First-principles data

[r2SCAN+rVV10] HfSnS2Se2 in Pm: lowest ω_opt(Γ) (< 0 if imaginary) = 52.51 cm-1
[PBEsol] Zn3MoO6 in R3: me* = 0.78 mₑ
[PET-MAD-S 1.6 (machine-learned potential)] MoNb2CN2 in I4/mmm (remark: without LO-TO splitting): top zone-centre optical mode = 704 cm-1
[r2SCAN] Nb3Co4Cu in I4/mmm, cell parameters taken from Nb3Ru4Cu: lowest ω_opt(Γ) (< 0 if imaginary) = 88.58 cm-1
[optB88-vdW] BaSrCuO2Se in I4/mmm, +1% (001) biaxial strain: density of states N(E) averaged over approximately EF ± 0.4 eV = 0.389 states/eV per atom
[r2SCAN+SOC] GdIr3Pt2 in Cmmm: density of states N(E) averaged over approximately EF ± 0.4 eV = 0.765 states/eV per atom, largest single-site spin moment (m_max) = 6.752 μ_B, largest single-atom μ_orb (magnitude) = 0.010 μ_B
[LDA] Ba2SnGeO6 in P21 (remark: doubtful: it includes the strain energy of another functional's geometry): formation energy per atom = -2.45 eV atom⁻¹
[TM] FeB-type manganese monoboride, -2% (100) biaxial strain: net magnetic moment μ = 0.95 μ_B/atom [expt.: unstrained MnB (Pnma): saturation moment per atom 0.96 μB (extrapolated to 0 K)]
[TASK] Ca2MgSe3 in Immm (remark: doubtful): me* = 0.42 mₑ
[r2SCAN+D3(BJ)] Li2TeO3 (lithium tellurite) in P321: lowest ω_opt(Γ) (< 0 if imaginary) = -244.5 cm-1, mean clamped-ion dielectric constant = 3.456, directionally averaged long-wavelength refractive index = 1.859, birefringence (ne − no) = -0.133
[HISS] NiAs-type titanium(II) sulfide, -0.8% (10-10) biaxial strain (remark: without LO-TO splitting): top zone-centre optical mode = 363 cm-1
[PBEsol] KInS2 in I-4m2: incompressibility = 34 GPa